Computed values

Formula, Space group, Method, Remark, Formation energy per atom [eV/atom]
L11 NiCu, R-3m, GGA-PBEsol, -, 0.0
Zn5In3, P3m1, PET-OMat-S (machine-learned potential), doubtful: it relaxed to a cell whose proportions differ from the given one's by over 8%, 0.1
AgInAsCl, R3m, GGA-PBEsol, -, -0.3
Co2Pd2GeSi3, Pm, revPBE, doubtful: it includes the strain energy of another functional's geometry, -0.4
Rb3NbSe4, I-42m, PW91, doubtful: it includes the strain energy of another functional's geometry, -1.1
ErTaC2, R-3m, SevenNet-0 (machine-learned potential), -, -0.6
ordered TiSe0.5S0.5, P-6m2, GGA-PBEsol, doubtful: it includes the strain energy of another functional's geometry, -1.4
ordered CsIn0.5Ga0.5Se2, I-42m, GGA-PBEsol, -, -0.9
β-MgPd3, Pm-3m, SCAN, -, -0.5
BaTa3O6, R3m, GGA-PBE, -, -2.2
Sc4ZnPb, P-6m2, GGA-PBEsol, -, -0.3
ordered Cd0.25Zn0.75Se0.25Te0.75, P3m1, r²SCAN, -, -0.6
Ga4GeTe8, C2/m, r²SCAN, doubtful: it includes the strain energy of another functional's geometry, -0.2
Fe3Co2Pt, P-3m1, PET-OMat-S (machine-learned potential), -, 0.0
WS3, P6/mmm, PBE+D3(BJ), -, -0.1
La2FeTiS6, Fm-3m, MACE-MPA-0 (machine-learned potential), -, -1.3